Formula, Space group, Method, Remark, Structural energy difference relative to the P4/mbm form [meV atom⁻¹]
antiferrodistortive SrTiO3, -, rigid-ion Morse (force field), -, 0.00
CsGeI3, Pnma, DFT (LDA), doubtful: it includes the strain energy of another functional's geometry, -2.82